Computed values

We ran r2SCAN+rVV10 on Hf0.5Zr0.5O2 with the monoclinic P21/c structure and 6.25% cationic substitution by Sn (lattice-matched to the polar phase's (001) plane under -2% biaxial strain, own minimum-energy orientation, cation disorder from a single Hf15Zr15Sn2O64 SQS) and found that its effective coordination number (ECN) of O is 3.4 and its average first-shell bond length of O is 2.114 Å. We ran HSE06-D3(BJ)//r2SCAN+rVV10 on the reaction Ge (second layer) + Si (top layer) → Ge (top layer) + Si (second layer) (direct exchange between the top two layers; the two bonded atoms swap places directly, with no adatom or vacancy to help) on clean Si(001)-(2×1) surface, εxx = εyy = +1.5% (surface cell area 2.44 nm²) (remark: not checked against measurements; a bare dimer is flat rather than buckled in some state; a higher saddle may lie on the way; on this stretched face a flat dimer may be lower) and found that its activation energy barrier (Ea) is 1.91 eV and its backward reaction barrier is 2.20 eV.